Calculated properties

compound & functional & remark & harmonic Gibbs free energy of adsorption at 10 Pa and 200 °C [eV] & harmonic Gibbs free energy of adsorption at 10 Pa and 300 °C [eV] & harmonic Gibbs free energy of adsorption at 10 Pa and 400 °C [eV] \\
\hline
HCN* on Hf/N-terminated HfN(100) & rev-vdW-DF2 & this method missed its lab check on binding energies; the program warned about an electronic state & -0.60 & -0.35 & -0.10 \\